Simulation summary

formula & theory & remark & energy of a form that breaks surface bonds, relative to the lowest intact form [eV] \\
\hline
6-atom Ru cluster on θ-TaN(0001) terminated by one monolayer of NH in the next N positions & DFT (PBEsol) & an idealized termination; the same calculation in r2SCAN+rVV10 missed its lab check; reactions weren't searched for, so a lower one may exist & -2.51 \\